Simulation summary

acetic acid adsorbed on bare Ag(111) (coverage 0.87 per nm², intact) was studied in r²SCAN+rVV10, where its minimum O-Ag distance between adsorbate O and surface Ag equals 2.44 Å, its largest change in C-O bond length on adsorption equals -0.026 Å, its largest change in O-H bond length on adsorption equals 0.016 Å and its largest C-C bond length change, adsorbed minus free molecule equals -0.002 Å.